Within r²SCAN, pyrope garnet Mg₃Al₂Si₃O₁₂ is found to have a calculated band gap of 6.0 eV. Experiment gives it a band gap of 8.7 eV (pyrope, 300 K, normal-incidence specular reflectance).
Within HSE06+D3, the barium tin oxide BaSn₂O₃ [C2/c] is found to have a calculated band gap of 1.6 eV.
the lead zirconium oxide PbZr₂O₂ [I4/mmm] was studied in HSE06, where its calculated band gap equals 0.0 eV.
BeGeAs₂ [I4̄2d] was studied in r²SCAN, where its calculated band gap equals 0.9 eV.
Within DD-r2SCANH with spin-orbit coupling, Zn₄O(AsO₄)₂ [P2₁/c] is found to have a calculated band gap of 5.2 eV.
Within r²SCAN, ordered Hf₀.₅Zr₁.₅N [P3̄m1] (ISPIN = 1) is found to have a calculated band gap of 0.0 eV.
Within DD-r2SCANH, monocalcium dialuminate [C2/c] is found to have a calculated band gap of 8.0 eV.
Within r2SCANh, Hg8Cd3RuTe12 [P1] is found to have a calculated band gap of 0.0 eV.